- BaCuGa in I4$_1$md, tetragonal: r2SCAN E$_f$ -0.23 eV per atom
- Ba2Pb2As2O in R-3m: vdW-DF3-opt2 E$_f$ -1.15 eV per atom
- rubidium dititanate (Rb$_2$Ti$_2$O$_5$) in Cmce, orthorhombic: DD-r²SCANH with spin-orbit coupling computed bandgap energy 7.46 eV
- La$_9$GaSe$_{11}$ in C2, monoclinic: r²SCAN+rVV10 shear modulus G 36 GPa, Young's modulus 93 GPa